Simulation summary

- Cr6PdPtN2 (space group Fm-3m): DFT (PBEsol) DOS within ~0.2 eV of EF 1.380 states/eV per atom
- Mg6ZnAl (space group Amm2): OFR2 DOS within ~0.2 eV of EF 0.363 states/eV per atom
- InAu2Sb (space group R-3m, No. 166), +1.6% axial strain in the [1-100] direction: DFT-LDA (remark: doubtful: it relaxed to a cell whose proportions differ from the given one's by over 8%) DOS within ~0.2 eV of EF 0.396 states/eV per atom, Fermi-surface average of vF 11.25 10⁵ m/s, elastic strain energy 0.460 meV/atom, uniaxial stress (tension positive) 0.316 GPa
- Ir3Rh (space group Pm-3m, No. 221): r2SCAN meta-GGA DOS within ~0.2 eV of EF 1.006 states/eV per atom, direction-averaged ωp 10.03 eV, product of resistivity and electron mean free path, averaged over directions 3.844 10⁻¹⁶ Ω m²
- Sn3InO (space group Pm-3m, No. 221), (001) in-plane biaxial strain of -1%: r2SCAN meta-GGA DOS within ~0.2 eV of EF 0.394 states/eV per atom, elastic strain energy 1.653 meV/atom, average in-plane normal stress (+ tensile, − compressive) -1.164 GPa
- NiCu2Pt (space group P4/mmm, No. 123): vdW-DF-C09 DOS within ~0.2 eV of EF 1.266 states/eV per atom, Fermi-surface average of vF 2.697 10⁵ m/s
- ordered Hf0.5Zr0.5SeTe (space group P-3m1, No. 164), (0001)-plane biaxial strain: +1%, cell clamped out of plane: optB88-vdW DOS within ~0.2 eV of EF 0.265 states/eV per atom, elastic strain energy 2.048 meV/atom, average in-plane normal stress (+ tensile, − compressive) 1.145 GPa
- ordered PrAgZn0.5Hg0.5Ga2 (space group C222, No. 21): PBEsol+SOC DOS within ~0.2 eV of EF 1.797 states/eV per atom, highest spin magnetic moment among all atomic sites 1.964 μ_B, maximum magnitude of the site-projected orbital moment 1.587 μ_B
- CaIrP (space group P-6m2, No. 187): WC DOS within ~0.2 eV of EF 0.658 states/eV per atom, Fermi-surface average of vF 5.117 10⁵ m/s
- ZrTiPd (space group P4/nmm, No. 129): HSE06 hybrid DFT DOS within ~0.2 eV of EF 0.577 states/eV per atom, G_Hill 56.30 GPa, isotropic Young's modulus in the Voigt–Reuss–Hill (VRH) scheme 149.0 GPa, elastic constant C11 226.3 GPa, elastic constant C12 81.84 GPa, elastic constant C13 119.7 GPa
- In2Ga2NSb3 (space group Cm), at 3 GPa: DFT (PBEsol) DOS within ~0.2 eV of EF 0.115 states/eV per atom
- YNiSi (space group P-6m2, No. 187), with the lattice vectors of YAuSi: AM05 DOS within ~0.2 eV of EF 0.714 states/eV per atom, Fermi-surface average of vF 3.991 10⁵ m/s, highest spin magnetic moment among all atomic sites 0.000 μ_B
- TiAl2 (space group P6_222, No. 180), with the lattice vectors of TiSi2: DFT-LDA DOS within ~0.2 eV of EF 1.259 states/eV per atom
- Cu2SnTe3 (space group Imm2): HLE17 DOS within ~0.2 eV of EF 0.091 states/eV per atom
- ordered Mg0.5Hg0.5MoN2 (space group P-3m1, No. 164): r²SCAN+rVV10 DOS within ~0.2 eV of EF 0.361 states/eV per atom
- NiCuSb2 (space group P-3m1, No. 164), (11-20) in-plane biaxial strain of +1%: r2SCAN meta-GGA DOS within ~0.2 eV of EF 0.359 states/eV per atom, Fermi-surface average of vF 7.645 10⁵ m/s, elastic strain energy 1.795 meV/atom, average in-plane normal stress (+ tensile, − compressive) 1.529 GPa